Q: What does GGA-PBEsol give for Hg2MgSTe2 in Imm2 (+1% uniaxial strain along [100])?
A: The mean atomic volume is 30.5 Å³ per atom.

Q: What does WC give for VMoN$_2$ in P-3m1, no. 164?
A: The mean atomic volume is 9.2 Å³ per atom.

Task: estimate the GGA-PBEsol result for MnS2 in Pnnm (remark: not the ground state).
Answer: formation energy from the elements -0.70 eV/atom
Experimentally, MnS2 (hauerite, Pa-3) has a formation enthalpy of -223.8 kJ/mol (298 K).

Q: What does MACE-MPA-0 (machine-learned potential) give for Sn2ZrTiO4S2 in I4mm?
A: The VRH shear modulus G is 34.26 GPa, the VRH-averaged elastic modulus E is 90.39 GPa, the c$_{11}$ is 177.2 GPa, the c$_{12}$ is 37.33 GPa, the c$_{13}$ is 53.54 GPa and the c$_{33}$ is 115.9 GPa.

Q: What does LDA give for TiNiGe half-Heusler?
A: The hole effective mass (harmonic mean over directions) is 0.906 m₀, the VRH shear modulus G is 91.63 GPa, the VRH-averaged elastic modulus E is 232.4 GPa, the c$_{11}$ is 278.8 GPa and the c$_{12}$ is 111.6 GPa.

Q: What does AM05 give for In$_2$AlN$_3$ in P3m1, no. 156 ((0001) in-plane biaxial strain of +2%)?
A: The CBM effective mass is 0.07 m₀.

Q: What does r²SCAN give for ordered W$_{0.5}$Mo$_{0.5}$Al$_5$ in P312, no. 149 (-1.5% uniaxial deformation along [11-20])?
A: The calculated band gap E$_g$ is 0.00 eV.

Task: estimate the MS2 result for In4Ga4P5As3 in Cm.
Answer: hole effective mass (harmonic mean over directions) 0.131 m₀

Q: What does LDA+U give for BaY$_2$MnO$_5$ in Immm, no. 71?
A: The N(E) within ~0.2 eV of E$_F$ is 0.136 states/eV per atom, the spin polarisation in the vicinity of the Fermi level is 39.58 % and the maximum atom-resolved spin moment is 4.416 Bohr magnetons.

Q: What does GGA-PBE give for Cu$_5$Ni$_2$Pt in Pm, no. 6 (under 6 GPa pressure)?
A: The N(E) within ~0.2 eV of E$_F$ is 0.671 states/eV per atom.

Q: What does LDA give for Ga$_2$Al$_2$SiO$_8$ in Cm, no. 8?
A: The hole effective mass (harmonic mean over directions) is 3.506 m₀.

Task: estimate the HSE06@PBE result for Pb2LaTaO6 in R-3.
Answer: calculated band gap E$_g$ 4.04 eV